DFT results

* orthorhombic SrLaO2I (space group Cmcm, orthorhombic): r2SCAN+rVV10 density 5.34 g cm⁻³, energy relative to the most stable decomposition products -30 meV atom⁻¹, cohesive energy of the solid 5.78 eV per atom
* Gd3Ag7In2 (space group I4/mmm): DFT (r2SCAN) density 9.52 g cm⁻³, energy relative to the most stable decomposition products 21 meV atom⁻¹, cohesive energy of the solid 3.38 eV per atom, N(EF) 0.39 per eV per atom